Simulation summary

1. aqueous [Ge(C6H5O)(OH)5]²⁻ ion, octahedral, singlet, ligand bound by 1 phenolic O; ligand, in any protonation state: phenolate: ωB97M-V/SMD//B3LYP-D4 with no outer waters Wiberg bond index between Ge and the ligand's phenolic O 0.44, lowest Wiberg index between germanium and a hydroxo ligand 0.55, max. WBI(Ge–OH) 0.57